First-principles data

At the RPBE level, a single Co atom adsorbed on Cu(100) with 1/4 of the top-layer Cu atoms replaced by Co (remark: not checked against measurements; the added element's arrangement is assumed) shows a lowest hopping diffusion barrier of 0.950 eV. At the BEEF-vdW on rev-vdW-DF2 geometries level, an ordered monolayer of the carboxylic acid C8H8O2 (R-COOH → RCOO* + H*, R = benzyl, H* on a surface anion) on bare GaN(10-10) (remark: this kind of calculation missed its lab check) shows a packing density with the lowest energy per molecule among 2.43, 3.04 and 4.06 of 3.04 molecules/nm². At the DFT-PBEsol level, polar orthorhombic (Pca21) Hf0.5Zr0.5O2 with Si on 3.12% of the cation sites and Ce on 3.12% of the cation sites (stress-free, one Hf15Zr15SiCeO64 SQS, homogeneous ferroelectric reversal along the tetragonal-mediated path) (remark: the same calculation in r2SCAN+rVV10 missed its lab check; the tetragonal structure is distorted; real films switch at far lower fields) shows an intrinsic coercive field from the maximum slope of the switching path, forward of 11.4 MV/cm and a homogeneous-switching coercive field from the path's steepest slope, backward of 8.9 MV/cm. According to PBEsol ΔSCF on r²SCAN+rVV10 geometries, a surface O atom (bonded to H and 3 La, and to Al of the adsorbate; 0.1 Å above the adsorbate-free surface's top heavy atom) beside the adsorbed product of the step O-H* + O-AlMeCl* → (O)2AlCl* + CH4 (earlier: AlMe2Cl monomer binds at O-H and loses Me as CH4) on (0001) face of hexagonal-phase La2O3 after hydroxylation, with OH at an areal density of 10.0 nm⁻² (adsorbed at a surface density of 0.83 × 10¹⁴ per cm²) (remark: its lab check passed, but had no case like this; one of several forms of this termination; the surface is metastable, as it has a lower form; the substrate's O line converged slowly; the product may have lower forms; a little less sure, as it converged slowly) has an O 1s core-level shift with respect to the substrate line of 3.11 eV. According to r²SCAN with half a core hole, an O atom (neighbours Zn at 1.99 Å (which has 4 O), In at 2.15 Å (5 O), In at 2.15 Å (5 O), In at 2.17 Å (6 O); 2.56 Å from the defect) at an O vacancy (charge 0; the missing O was bonded to 4 In; nearest metals In at 1.8 Å, In at 2.1 Å, In at 2.4 Å, In at 2.6 Å and In at 3.8 Å) in amorphous In-Ga-Zn oxide (In:Ga:Zn = 3:1:1) (1 eV broadening, energy scale calibrated to ZnO's measured peak) (remark: such values missed their lab check; a learned potential made the glass) has an oxygen K-edge photoabsorption onset (defined by σ reaching 0.25 Mb) of 531.10 eV, a center of gravity of the O K-edge absorption from 528 to 548 eV of 538.53 eV, a X-ray absorption peak energy E_p (O K edge, 1st of 2 peaks) of 533.8 eV and an O K-edge absorption peak energy (2nd of 2 peaks) of 537.7 eV. According to PBEsol on HSE06 geometries, the (Ga_{As}–H_{i}) defect complex in ZB GaAs (charge 0, spin 1/2, about Cs symmetry, nucleus: As with 4 Ga at 2.44 to 2.46 Å, 4.11 Å from the atom with the most spin, mean of 2 alike) (remark: the isotropic part lacks core polarization; in a test radical the isotropic part was over 25% off the all-electron value) has a ⁷⁵As isotropic hyperfine coupling constant a_iso of 21.1 MHz and a b(⁷⁵As) (anisotropic hf term, A∥ = a + 2b) of 13.7 MHz. At the DFT-r2SCAN level, a Ga atom (bonded to 4 O; 3.24 Å from the defect) at an O vacancy holding two H (charge 0; as two H on metals; the missing O was bonded to 1 In, 1 Ga and 2 Zn; nearest metals Ga at 1.8 Å, Zn at 2.1 Å, In at 2.4 Å, Zn at 2.6 Å and Ga at 3.3 Å) in amorphous In-Ga-Zn-O (In:Ga:Zn = 1:1:4) (remark: such values missed their lab check; a learned potential made the glass) shows a ⁷¹Ga quadrupole coupling constant (C_Q) of -13.4 MHz and an EFG tensor asymmetry of 0.68. At the PBEsol on HSE06 geometries level, N on P's site next to interstitial H in zinc-blende GaP in F-43m (charge 0, spin 1/2, about C3v symmetry) shows a total spin population on the Ga atoms of 0.46 electrons, a total spin population on the H atoms of 0.19 electrons, a total spin population on the N atoms of 0.07 electrons and a total spin population on the P atoms of 0.28 electrons. According to r²SCAN on r²SCAN+rVV10 geometries, a surface Hf atom (bonded to 5 O and F, and to Cl of the adsorbate; 3.4 Å below the adsorbate-free surface's top heavy atom) beside intact adsorbed SiMe3Cl on F-terminated amorphous HfO2 (6.7 F nm⁻²) (adsorbed at a surface density of 0.84 × 10¹⁴ per cm²) (remark: one small patch, and a learned potential made the glass; the surface is metastable, as it has a lower form) has a ground-state Bader charge of Hf of 2.63 e and a final-state Bader charge of Hf, including the core-hole charge of 2.77 e. At the RPBE ΔSCF on r²SCAN+rVV10 geometries level, a surface Ru atom (bonded to H, 6 Al and 4 Ru, and to C and Ru of the adsorbate; 0.2 Å above the adsorbate-free surface's top heavy atom) beside intact adsorbed (2,4-dimethylpentadienyl)(ethylcyclopentadienyl)ruthenium on clean RuAl(110) (adsorbed at a surface density of 1.00 × 10¹⁴ per cm²) (remark: its lab check passed, but had no case like this; partly dissociated, with a bond stretched by over 18%) shows a Ru 3d5/2 core-level shift with respect to the substrate line of 0.45 eV. At the r²SCAN + T-matrix and Boltzmann transport level, B on O's site in wurtzite BeO in P63mc (charge -3, no free-carrier scattering, 1e20 defects/cm³, averaged over directions) (remark: this method missed its lab check on dopants that give free carriers; the defect's scattering is probably a little low) shows a κ_L (300 K, boundary MFP 20 nm) of 35.4 W/m·K, a κ_L (300 K, boundary MFP 100 nm) of 66.0 W/m·K and a κ_L (300 K, boundary MFP 1000 nm) of 103 W/m·K. At the rev-vdW-DF2//r²SCAN+rVV10 level, the ligand transfer F* + HI → I* + HF, which hands I to a top Al atom (originally bonded to 2 O and 2 F) on amorphous Al2O3 surface with an F coverage of 7.2 nm⁻² (cell area 1.11 nm²) (remark: not checked against measurements; one patch of a glass that a learned potential made; the surface is metastable, as it has a lower form) shows a ΔE_ads before reaction (negative if bound) of -0.52 eV, an overall reaction energy, separated reactants to separated products of 0.38 eV, a reaction energy with products still adsorbed, relative to the separated reactants of 0.18 eV and an E_des of the gaseous product of 0.20 eV. According to LAK on r²SCAN geometries, an O atom (bonded to 3 Ga; 3.44 Å from the defect) at an O vacancy (charge +2; the missing O was bonded to 2 Ga and 1 Zn; nearest metals Ga at 1.8 Å, Zn at 2.4 Å, Ga at 2.5 Å, Ga at 3.2 Å and Ga at 3.5 Å) in amorphous Ga-Zn oxide (Ga:Zn = 5:1) (remark: such values missed their lab check; a learned potential made the glass) has a ¹⁷O C_Q of 4.39 MHz. According to DFT-r2SCAN, the (O_{i}–O_{i}) defect complex in zinc-blende Si0.5Ge0.5 in F-43m, no. 216 (an ordered alloy, charge 0, Cs symmetry, local vibrational mode: the 6th highest of 7, in a phonon gap) (remark: its lab check passed, but had no case like this) has a mode frequency (harmonic) of 328 1/cm, a harmonic wavenumber ν̃ of the doubly ¹⁸O-labelled defect (both ¹⁶O replaced) of 321 1/cm and an ω_harm (²⁸Si → ³⁰Si at one Si 1.61 Å from defect O) of 325 1/cm. According to harmonic transition-state theory on rev-vdW-DF2, breakdown of Pt(CH2CHCH2)(CH2CHCH) already adsorbed on platinum (111) into Pt(CH2CHCH2)* and CH2CHCH* (remark: this method missed its lab check on barriers) has a log₁₀ of the forward rate constant k_f (s⁻¹) at 200 °C of 9.4, a log₁₀ of the forward rate constant k_f (s⁻¹) at 300 °C of 10.0, a log₁₀ of the forward rate constant k_f (s⁻¹) at 400 °C of 10.4 and a log10 of the reverse rate coefficient in s⁻¹ per surface site at 300 °C, for unit coverages of the reacting species of 9.2. According to RPBE//rev-vdW-DF2, SiH3Cl(ads) → SiH2Cl(ads) + H(ads) on Si-terminated tetragonal WSi2(112), N(CH3)2-precovered at 4.0 nm⁻² (A = 1.24 nm²) (remark: the clean surface's value is doubtful; it binds differently on the clean surface) has a ΔE_a,app (covered − clean), with gas-phase reference states of 1.04 eV.